Simulation summary

Crystal	Symmetry	Method	Remark	me* [m₀]
Ag3VS2Te2	Cmm2	mBEEF	doubtful	3.53
orthorhombic Ge2As2O	Cmc21, No. 36	r2SCAN+D3(BJ)	-	0.31
RbLi2InBr6	R-3	DFT (r2SCAN)	-	0.76
tetragonal Li2GaF5	P4/mmm, No. 123	HISS	-	0.67
rhombohedral CsRbK2BeAs2	R3m, No. 160	SCAN	-	0.29
monoclinic Na2HgCl2Br2	C2, No. 5	DFT-PBEsol	-	0.39
orthorhombic In2SeBrCl3	Fmm2, No. 42	SCAN+rVV10	-	0.73
monoclinic MgAg2SnSe3Te	Cm, No. 8	r2SCAN+SOC	-	0.09